| Crystal | Space group | Method | Remark | Formation energy [eV/atom] | lab value |
|---|---|---|---|---|---|
| BaAg3Ga4 | P4/mmm | RPBE | - | -0.19 | - |
| Zn2GaAl3O8 | R-3m | r2SCAN+D4 | - | -2.76 | - |
| TiTaPb₂O₆ | Fm-3m, No. 225 | DFT-r2SCAN | doubtful: it includes the strain energy of another functional's geometry | -2.45 | - |
| NiFe₂ | Fm-3m, No. 225 | DFT-r2SCAN | - | 0.39 | - |
| GaB₂Sb₃ | Cc, No. 9 | DFT-PBEsol | - | 0.29 | - |
| Al₄Mn₈Sc | C2, No. 5 | DFT-PBE | - | -0.17 | - |
| AlScN₂ | I4₁/amd, No. 141 | DFT-PBEsol | - | -1.62 | - |
| WRuO₅ | Amm2, No. 38 | WC | doubtful: it includes the strain energy of another functional's geometry | -1.64 | - |
| Mn₂NiTe₄ | Fd-3m, No. 227 | DFT-PBE | doubtful | -0.18 | - |
| Co2Ni3Al5 | Cmmm | DFT-r2SCAN | doubtful: it includes the strain energy of another functional's geometry | -0.61 | - |
| Bi₂PCl | P3m1, No. 156 | DFT (LDA) | - | -0.18 | - |
| MoNb₂Ta₂C₅ | Imm2, No. 44 | BLYP | doubtful: it includes the strain energy of another functional's geometry | -0.51 | - |
| GaZnYO₄ | R3m, No. 160 | DFT-PBE | - | -2.33 | - |
| NbTa₂N₃ | P-62c, No. 190 | PET-OMat-S (machine-learned potential) | - | -1.14 | - |
| Ge₂SbPTe₅ | P3m1, No. 156 | PET-MAD-S 1.6 (machine-learned potential) | doubtful: it includes the strain energy of another functional's geometry | 0.02 | - |
| Ti2CdN2 | P4mm | PET-OMAD-S (machine-learned potential) | - | -0.94 | - |
| HgCl | I4/mmm | optB88-vdW | - | -0.70 | formation enthalpy -265.4 kJ/mol for Hg2Cl2 (calomel, 298.15 K) |
| IrO₂ | Pa-3, No. 205 | r2SCAN+D3(BJ) | - | -0.87 | IrO2 (P42/mnm): formation enthalpy -242 kJ/mol |
| Ni₄GeSi₃ | R3, No. 146 | r2SCAN+rVV10 | doubtful: it includes the strain energy of another functional's geometry | -0.29 | - |
| Zn5STe4 | R3m | DFT-PBE | - | -0.49 | - |
| ZrHfSe₄ | P2₁/c, No. 14 | DFT-PBE | - | -1.25 | - |
| Mo₄TaSc | F-43m, No. 216 | rSCAN | doubtful: it includes the strain energy of another functional's geometry | -0.03 | - |
| HgPbSSe | P3m1 | PET-OMat-S (machine-learned potential) | doubtful: it includes the strain energy of another functional's geometry | -0.27 | - |
| FeSbTe₄ | P2/m, No. 10 | rev-vdW-DF2 | - | -0.07 | - |
| BiLi₆CsO₆ | R-3m, No. 166 | DFT-PBE | - | -1.69 | - |
| Ta₂ZrHfSi₄ | Pmmm, No. 47 | DFT-r2SCAN | doubtful: it includes the strain energy of another functional's geometry | -0.34 | - |
| Co₃PtSi₄ | R3, No. 146 | DFT (LDA) | - | -0.64 | - |
| GaInO₂ | P6₃/mmc, No. 194 | DFT (LDA) | doubtful: it includes the strain energy of another functional's geometry | -1.73 | - |
| Al₂Ga₂EuO₇ | C2/c, No. 15 | PBE+U | - | -2.95 | - |
| Ga₂ScN₃ | Imm2, No. 44 | MACE-MPA-0+D3(BJ) (machine-learned potential) | - | -0.94 | - |
| ZnCaO₂ | R3m, No. 160 | DFT-PBEsol | - | -2.09 | - |
| PtTaS₄ | P2/m, No. 10 | rev-vdW-DF2 | doubtful: it includes the strain energy of another functional's geometry | -0.73 | - |